* monolayer InSe on Mo(100): r2SCAN+rVV10 with HSE06 band edges (remark: the sheet didn't stay whole; this method failed a lab check: a barrier's change between two contacts, against spectra) Schottky barrier to the conduction band 1.051 eV, Schottky barrier to the valence band 1.361 eV